gaseous N2F4, name: tetrafluorohydrazine by binary-encounter-Bethe (BEB) theory on Hartree-Fock orbitals with an ωB97M-V threshold (remark: not checked against measurements) => total electron-impact ionization cross section at 15 eV 0.101 Å², total electron-impact ionization cross section at 20 eV 0.514 Å², total electron-impact ionization cross section at 30 eV 2.29 Å², total electron-impact ionization cross section at 50 eV 4.72 Å², total electron-impact ionization cross section at 70 eV 5.90 Å², total electron-impact ionization cross section at 100 eV 6.55 Å²
reaction W((CH3)3CN)2(N(CH3)2)2* + O* → W(CH3C(CH2)(CH3)N)((CH3)3CN)(N(CH3)2)2* + OH* on W(110) by optB88-vdW//rev-vdW-DF2 (remark: this method puts whole depositions too far uphill) => reaction energy (each species adsorbed separately) 0.71 eV
lutetium aluminum boride (LuAlB4) [Cmmm], r2SCAN-optimized geometry with lattice parameters c < a < b by r2SCAN + spin-orbit coupling => mean Fermi velocity 8.51 ×10⁵ m/s
amorphous Ga2O3 (a-Ga2O3), O atom (bonded to 3 Ga; 3.47 Å from the defect) at interstitial H (charge -1; as a hydroxyl; nearest metals Ga at 2.6 Å, Ga at 2.6 Å, Ga at 2.8 Å, Ga at 2.8 Å and Ga at 2.9 Å) by HSE06 on r2SCAN geometries (remark: such values missed their lab check; a learned potential made the glass; metals trap two of the electrons, and in HSE06 such forms are almost never as stable as charge +1) => quadrupole coupling C_Q of ¹⁷O 5.90 MHz